Simulation summary

rev-vdW-DF2 run on Ge(111), with one H on each top Ge atom, ordered monolayer of the alkyne C14H26 (Ge-H* + R-C≡CH → Ge-CH=CHR*, R = dodecyl), 3.61 molecules per nm², 1 per cell (remark: this kind of calculation missed its lab check; such changes were mostly too negative) finished: coating-induced vacuum level shift without band bending = -0.86 eV